crystal; space group; functional; result
orthorhombic Ca3 In4 Mg4; Immm, #71; r²SCAN; "calculated density 3.79 g cm⁻³; energy above the lowest-energy combination of other phases 17 meV per atom; energy of cohesion 2.44 eV/atom; density of states at the Fermi energy 0.49 per eV per atom"
rhombohedral Ag3 As2 K3; R-3m, #166; r²SCAN+rVV10; "calculated density 4.57 g cm⁻³; energy above the lowest-energy combination of other phases -31 meV per atom; energy of cohesion 2.72 eV/atom"